fluorite CaF2(110) on a cubic CsF(100) substrate by r²SCAN+rVV10 → W_sep 0.494 J/m², minimum interfacial distance 2.26 Å, dipole-induced potential shift at the interface 1.30 eV